Computed values

## α-cristobalite SiO2(101) with 4.9 single silanols per nm², band of the antisymmetric C-H stretch of CH3 bonded to C (6 modes per cell) at the reacting site after the step O-H* + Hf(OEt)4 → O-Hf(OEt)3* + EtOH, 1.6 nm² cell
r²SCAN+rVV10 results
remark: such values missed their lab check in r2SCAN+rVV10; the product may have lower forms
lower end of the band's harmonic frequency range: 3083 cm-1
upper end of the band's harmonic frequency range: 3107 cm-1